- a-Ga-Zn-O (cation ratio Ga:Zn = 2:1), metal atom (of those within 4 Å) whose 1s level changes most at an O vacancy (charge +2): r²SCAN ΔSCF (remark: not checked against measurements; a learned potential made the glass; without the cell's charged background, about 0.2 eV higher per unit of positive charge; some sites include a lasting rearrangement of the glass) mean shift in Zn 2p core-electron binding energy (ΔCEBE) across the 7 sites whose first coordination shell is 3 O, measured from the Zn average in the defect-free film 0.65 eV, mean shift in Zn 2p core-electron binding energy (ΔCEBE) across the 4 sites whose first coordination shell is 4 O, measured from the Zn average in the defect-free film 0.41 eV
- a-InGaZnO (In:Ga:Zn = 2:1:2), Zn atom (neighbours O at 1.90, 1.97 and 1.99 Å; H at 1.84 Å; nearest metal In at 2.97 Å; 1.84 Å from the defect) at an O vacancy holding two H (charge +2; as one H on metal and a hydroxyl; the missing O was bonded to 3 In and 1 Zn; nearest metals Zn at 1.9 Å, In at 2.1 Å, In at 2.2 Å, Ga at 3.7 Å and In at 3.8 Å): LAK ΔSCF on r²SCAN geometries (remark: not checked against measurements; a learned potential made the glass; without the cell's charged background, about 0.2 eV higher per unit of positive charge) Zn 2p core-level shift (CLS) from the mean Zn binding energy in the pristine film 0.71 eV
- a-Ga-Zn-O (cation ratio Ga:Zn = 1:5), Zn atom (neighbours O at 2.00, 2.01, 2.02 and 2.16 Å; H at 1.77 Å; nearest metal Zn at 2.92 Å; 1.77 Å from the defect) at interstitial H (charge -1; as H on metal; nearest metals Zn at 1.8 Å, Zn at 1.8 Å, Zn at 2.6 Å, Zn at 2.8 Å and Zn at 2.8 Å): HSE06 ΔSCF on r²SCAN geometries (remark: not checked against measurements; a learned potential made the glass; usually not the lowest form at this charge; without the cell's charged background, about 0.2 eV higher per unit of positive charge) Zn 2p core-level shift (CLS) from the mean Zn binding energy in the pristine film -0.52 eV
- amorphous In-Ga-Zn oxide (In:Ga:Zn = 1:3:6), Zn atom (neighbours O at 1.84, 1.85 and 1.96 Å; nearest metal Zn at 2.96 Å; 2.01 Å from the defect) at an O vacancy (charge +2; the missing O was bonded to 1 Ga and 3 Zn; nearest metals Zn at 2.0 Å, Zn at 2.0 Å, Ga at 2.2 Å, Zn at 2.8 Å and Ga at 3.0 Å): HSE06 ΔSCF on r²SCAN geometries (remark: not checked against measurements; a learned potential made the glass; includes a lasting rearrangement of the glass; without the cell's charged background, about 0.2 eV higher per unit of positive charge) Zn 2p core-level shift (CLS) from the mean Zn binding energy in the pristine film 1.12 eV
- a-InGaZnO (In:Ga:Zn = 1:1:2), Zn atom (with a share of the trapped electrons; neighbours O at 1.99, 2.02 and 2.13 Å; nearest metal Zn at 2.50 Å; 1.62 Å from the defect) at an O vacancy (charge 0; the missing O was bonded to 1 In and 2 Zn; nearest metals Zn at 1.6 Å, Zn at 1.6 Å, In at 2.1 Å, Zn at 2.8 Å and In at 3.0 Å): LAK ΔSCF on r²SCAN geometries (remark: not checked against measurements; a learned potential made the glass) Zn 2p core-level shift (CLS) from the mean Zn binding energy in the pristine film -0.20 eV
- a-In-Zn-O (cation ratio In:Zn = 1:5), Zn atom (neighbours O at 1.87, 1.89 and 1.89 Å; nearest metal Zn at 2.86 Å; 2.53 Å from the defect) at an O vacancy (charge +2; the missing O was bonded to 1 In and 3 Zn; nearest metals Zn at 2.4 Å, Zn at 2.5 Å, Zn at 2.7 Å, Zn at 3.1 Å and In at 3.1 Å): HSE06 ΔSCF on r²SCAN geometries (remark: not checked against measurements; a learned potential made the glass; includes a lasting rearrangement of the glass; without the cell's charged background, about 0.2 eV higher per unit of positive charge) Zn 2p core-level shift (CLS) from the mean Zn binding energy in the pristine film 0.97 eV
- a-In-Zn-O (cation ratio In:Zn = 1:3), metal with a share of the trapped electrons at an O vacancy holding one H (charge -1; with two electrons trapped on metals): r²SCAN ΔSCF (remark: not checked against measurements; a learned potential made the glass; without the cell's charged background, about 0.2 eV higher per unit of positive charge; most sites may ionize in a larger cell; some sites aren't minima in HSE06; some sites include a lasting rearrangement of the glass; most sites are probably less stable than at charge +1) Zn 2p core-level shift (CLS) averaged over 25 Zn sites and referenced to the mean Zn binding energy in the defect-free film 0.13 eV, ΔEB(Zn 2p) relative to the Zn average in the defect-free film (minimum of 25 Zn sites) -0.31 eV, shift in Zn 2p core-electron binding energy (ΔCEBE) from the Zn average of the film without defects, maximum of 25 zinc sites 0.51 eV, mean shift in Zn 2p core-electron binding energy (ΔCEBE) across the 7 sites whose first coordination shell is 2 O, measured from the Zn average in the defect-free film 0.30 eV, ΔBE(Zn 2p) vs. the defect-free film's Zn mean, avg. of the 3 sites bonded to 2 O + 1 H 0.29 eV, mean shift in Zn 2p core-electron binding energy (ΔCEBE) across the 14 sites whose first coordination shell is 3 O, measured from the Zn average in the defect-free film 0.01 eV
- a-Ga-Zn-O (cation ratio Ga:Zn = 5:1), metal atom (of those within 4 Å) whose 1s level changes most at interstitial H (charge +1): LAK ΔSCF on r²SCAN geometries (remark: not checked against measurements; a learned potential made the glass; without the cell's charged background, about 0.2 eV higher per unit of positive charge; some sites include a lasting rearrangement of the glass) ΔEB(Zn 2p) relative to the Zn average in the defect-free film (minimum of 11 Zn sites) -0.57 eV, shift in Zn 2p core-electron binding energy (ΔCEBE) from the Zn average of the film without defects, maximum of 11 zinc sites 0.99 eV, mean shift in Zn 2p core-electron binding energy (ΔCEBE) across the 3 sites whose first coordination shell is 3 O, measured from the Zn average in the defect-free film 0.77 eV, mean shift in Zn 2p core-electron binding energy (ΔCEBE) across the 5 sites whose first coordination shell is 4 O, measured from the Zn average in the defect-free film 0.13 eV, mean shift in Zn 2p core-electron binding energy (ΔCEBE) across the 3 sites whose first coordination shell is 5 O, measured from the Zn average in the defect-free film -0.15 eV
- a-InGaZnO (In:Ga:Zn = 1:1:4), Zn atom (with a share of the trapped electrons; neighbours O at 2.00, 2.01 and 2.03 Å; nearest metal Zn at 2.61 Å; 1.9 Å from the defect) at an O vacancy (charge 0; the missing O was bonded to 4 Zn; nearest metals Zn at 1.6 Å, Zn at 1.9 Å, Zn at 1.9 Å, Zn at 3.0 Å and In at 3.6 Å): r²SCAN ΔSCF (remark: not checked against measurements; a learned potential made the glass) Zn 2p core-level shift (CLS) from the mean Zn binding energy in the pristine film 0.00 eV
- a-Ga-Zn-O (cation ratio Ga:Zn = 1:2), Zn atom (with a share of the trapped electrons; neighbours O at 1.97, 2.06 and 2.23 Å; nearest metal Ga at 2.57 Å; 3.48 Å from the defect) at an O vacancy holding one H (charge -1; as H on metal; the missing O was bonded to 1 Ga and 3 Zn; nearest metals Zn at 1.8 Å, Zn at 1.9 Å, Ga at 2.3 Å, Zn at 2.4 Å and Zn at 3.3 Å): LAK ΔSCF on r²SCAN geometries (remark: not checked against measurements; a learned potential made the glass; metals trap two of the electrons, and in HSE06 such forms are almost never as stable as charge +1; includes a lasting rearrangement of the glass; without the cell's charged background, about 0.2 eV higher per unit of positive charge) Zn 2p core-level shift (CLS) from the mean Zn binding energy in the pristine film 0.19 eV
- a-In-Zn-O (cation ratio In:Zn = 2:1), Zn atom (neighbours O at 1.94, 1.98, 1.98 and 2.01 Å; nearest metal In at 2.95 Å), no defects, quench #6: HSE06 ΔSCF on r²SCAN geometries (remark: not checked against measurements; a learned potential made the glass) Zn 2p core-level shift (CLS) from the mean Zn binding energy in the pristine film 0.08 eV
- amorphous In-Ga-Zn oxide (In:Ga:Zn = 5:1:6), Zn atom (with a share of the trapped electrons; neighbours O at 2.08, 2.11 and 2.17 Å; nearest metal Zn at 2.60 Å; 1.56 Å from the defect) at an O vacancy (charge 0; the missing O was bonded to 4 Zn; nearest metals Zn at 1.6 Å, Zn at 1.6 Å, Zn at 1.7 Å, Zn at 2.1 Å and Ga at 3.5 Å): HSE06 ΔSCF on r²SCAN geometries (remark: not checked against measurements; a learned potential made the glass) Zn 2p core-level shift (CLS) from the mean Zn binding energy in the pristine film 0.54 eV
- a-InGaZnO (In:Ga:Zn = 4:1:1), Zn atom (neighbours O at 1.91, 2.02, 2.16 and 2.16 Å; H at 1.73 Å; nearest metal In at 2.98 Å; 1.73 Å from the defect) at an O vacancy with one H 3.6 Å away (charge -1; as H on metal; the missing O was bonded to 2 In, 1 Ga and 1 Zn; the metals nearest to the vacant site are Zn at 1.8 Å, In at 1.8 Å, Zn at 2.5 Å, In at 2.7 Å and In at 3.5 Å): r²SCAN ΔSCF (remark: not checked against measurements; a learned potential made the glass; it may ionize in a larger cell; metals trap two of the electrons, and in HSE06 such forms are almost never as stable as charge +1; without the cell's charged background, about 0.2 eV higher per unit of positive charge) Zn 2p core-level shift (CLS) from the mean Zn binding energy in the pristine film 0.01 eV
- a-In-Zn-O (cation ratio In:Zn = 1:1), Zn atom (neighbours O at 1.95, 1.98 and 2.02 Å; H at 1.62 Å; nearest metal Zn at 2.78 Å; 1.62 Å from the defect) at an O vacancy holding one H (charge -1; as H on metal; the missing O was bonded to 1 In and 2 Zn; nearest metals Zn at 1.7 Å, Zn at 1.9 Å, In at 2.1 Å, Zn at 3.3 Å and Zn at 3.5 Å): LAK ΔSCF on r²SCAN geometries (remark: not checked against measurements; a learned potential made the glass; it may ionize in a larger cell; metals trap two of the electrons, and in HSE06 such forms are almost never as stable as charge +1; without the cell's charged background, about 0.2 eV higher per unit of positive charge) Zn 2p core-level shift (CLS) from the mean Zn binding energy in the pristine film 0.36 eV
- a-InGaZnO (In:Ga:Zn = 2:1:1), metal with a share of the trapped electrons at an O vacancy (charge 0): HSE06 ΔSCF on r²SCAN geometries (remark: not checked against measurements; a learned potential made the glass; some sites may ionize in a larger cell) Zn 2p core-level shift (CLS) averaged over 6 Zn sites and referenced to the mean Zn binding energy in the defect-free film 0.08 eV, ΔEB(Zn 2p) relative to the Zn average in the defect-free film (minimum of 6 Zn sites) -0.42 eV, shift in Zn 2p core-electron binding energy (ΔCEBE) from the Zn average of the film without defects, maximum of 6 zinc sites 0.48 eV, dispersion (1 s.d.) of zinc 2p core-level shifts among the 6 such sites occupied by zinc 0.36 eV
- a-In-Zn-O (cation ratio In:Zn = 1:2), Zn atom (neighbours O at 1.89, 1.90, 2.07 and 2.12 Å; nearest metal Zn at 2.89 Å; 2.42 Å from the defect) at interstitial H (charge +1; as a hydroxyl; nearest metals Zn at 2.4 Å, Zn at 2.5 Å, In at 2.7 Å, In at 2.7 Å and Zn at 3.0 Å): LAK ΔSCF on r²SCAN geometries (remark: not checked against measurements; a learned potential made the glass; without the cell's charged background, about 0.2 eV higher per unit of positive charge) Zn 2p core-level shift (CLS) from the mean Zn binding energy in the pristine film 0.53 eV
- amorphous In-Zn oxide (In:Zn = 5:1), Zn atom (neighbours O at 1.90, 1.97, 2.00 and 2.11 Å; nearest metal In at 3.00 Å), defect-free, quenched sample 6: r²SCAN ΔSCF (remark: not checked against measurements; a learned potential made the glass) Zn 2p core-level shift (CLS) from the mean Zn binding energy in the pristine film -0.11 eV
- a-InGaZnO (In:Ga:Zn = 4:2:3), Zn atom (with a share of the trapped electrons; neighbours O at 1.93, 2.00 and 2.08 Å; nearest metal In at 2.52 Å; 1.8 Å from the defect) at an O vacancy with one H 2.7 Å away (charge -1; as H on metal; the missing O was bonded to 1 In, 1 Ga and 1 Zn; the metals nearest to the vacant site are Zn at 1.8 Å, In at 1.8 Å, In at 2.8 Å, In at 2.9 Å and Ga at 3.1 Å): r²SCAN ΔSCF (remark: not checked against measurements; a learned potential made the glass; metals trap two of the electrons, and in HSE06 such forms are almost never as stable as charge +1; without the cell's charged background, about 0.2 eV higher per unit of positive charge) Zn 2p core-level shift (CLS) from the mean Zn binding energy in the pristine film -0.13 eV
- amorphous In3GaZn2O8 capped with amorphous Al2O3, Zn atom (bonded to 4 O at 1.91 to 2.05 Å; 1.7 Å from the defect's centre; 5.2 Å into the amorphous In3GaZn2O8 from the interface) at an O vacancy (charge +2; 5.2 Å into the amorphous In3GaZn2O8 from the interface) in a stack: PBEsol ΔSCF on HSE06 geometries (remark: atoms' shifts narrowly missed their lab check; one small model of the interface; includes a wider rearrangement of the stack) Zn 2p CLS vs. mean BE inside defect-free a-In3GaZn2O8 0.61 eV, Zn 2p binding energy shift due to initial-state effects, relative to the line averaged over the interior of the amorphous In3GaZn2O8 before the defect is introduced 0.62 eV, Zn 2p binding energy shift arising from final-state effects, relative to the average line inside the amorphous In3GaZn2O8 in the absence of the defect -0.01 eV
- sphalerite (ZnS), vacancy–vacancy complex (VS–VS), charge -2, atom: Zn with 2 S at 2.41 to 2.52 Å and 2 Zn at 2.56 to 2.58 Å, 2.2 Å from the defect: PBEsol ΔSCF on r²SCAN geometries (remark: such values missed their lab check, which had only other elements) Zn 2p core-level binding energy shift from the defect-free crystal -1.04 eV
- amorphous In-Ga-Zn oxide (In:Ga:Zn = 3:1:2), Zn atom (neighbours O at 1.96, 1.98 and 2.00 Å; H at 1.64 Å; nearest metal Zn at 3.05 Å; 1.64 Å from the defect) at interstitial H (charge -1; as H on metal; nearest metals Zn at 1.6 Å, Zn at 1.8 Å, Zn at 3.0 Å, Zn at 3.6 Å and Ga at 3.7 Å): r²SCAN ΔSCF (remark: not checked against measurements; a learned potential made the glass; usually not the lowest form at this charge; includes a lasting rearrangement of the glass; without the cell's charged background, about 0.2 eV higher per unit of positive charge) Zn 2p core-level shift (CLS) from the mean Zn binding energy in the pristine film 0.06 eV
- a-InGaZnO4 model prepared by cooling at 270 K/ps, Zn atom (with a share of the trapped electrons; neighbours O at 1.91, 1.94 and 2.07 Å; nearest metal In at 2.66 Å; 1.99 Å from the defect) at an O vacancy with one H 3.5 Å away (charge -1; as H on metal; the missing O was bonded to 1 In and 3 Zn; the metals nearest to the vacant site are In at 1.6 Å, In at 1.8 Å, Zn at 2.0 Å, Zn at 3.6 Å and In at 3.9 Å): HSE06 ΔSCF on r²SCAN geometries (remark: not checked against measurements; a learned potential made the glass; metals trap two of the electrons, and in HSE06 such forms are almost never as stable as charge +1; includes a lasting rearrangement of the glass; without the cell's charged background, about 0.2 eV higher per unit of positive charge) Zn 2p core-level shift (CLS) from the mean Zn binding energy in the pristine film 0.56 eV
- a-Ga-Zn-O (cation ratio Ga:Zn = 1:1), Zn atom (neighbours O at 1.87, 1.93, 1.97 and 2.10 Å; nearest metal Zn at 2.85 Å; 2.47 Å from the defect) at an O vacancy (charge +2; the missing O was bonded to 2 Ga and 2 Zn; nearest metals Ga at 2.2 Å, Zn at 2.4 Å, Zn at 2.5 Å, Ga at 2.6 Å and Ga at 3.2 Å): HSE06 ΔSCF on r²SCAN geometries (remark: not checked against measurements; a learned potential made the glass; without the cell's charged background, about 0.2 eV higher per unit of positive charge) Zn 2p core-level shift (CLS) from the mean Zn binding energy in the pristine film 0.00 eV
- c-In2O3, zinc–titanium complex (ZnIn–TiIn), charge 0, on the In site with 6 O at 2.18 Å and the In site with 6 O at 2.13 to 2.23 Å, atom: Zn with 5 O at 2.01 to 2.50 Å, part of the defect: PBEsol ΔSCF on r²SCAN geometries (remark: such values missed their lab check, which had only other elements) Zn 2p core-level binding energy shift relative to substitutional Zn on the In site in charge state -1 0.66 eV